formula  system  theory  result
solid Si3NH9 (SMILES [SiH3]N([SiH3])[SiH3])  molecular crystal, sp. gr. P-1, Z(primitive) = 2  rev-vdW-DF2  mean Si–N bond distance 1.747 Å; shortest Si···Si contact between neighboring molecules 3.97 Å; minimum intermolecular Si–H distance 2.99 Å; shortest H···H contact between neighboring molecules 2.62 Å
solid C12H32N4Si (SMILES CC(C)N[Si](NC(C)C)(NC(C)C)NC(C)C)  molecular crystal, space group C2, 1 formula unit per primitive cell  rev-vdW-DF2  mean Si–N bond distance 1.731 Å; minimum intermolecular N–H distance 2.45 Å; shortest H···H contact between neighboring molecules 2.23 Å; minimum intermolecular C–H distance 2.85 Å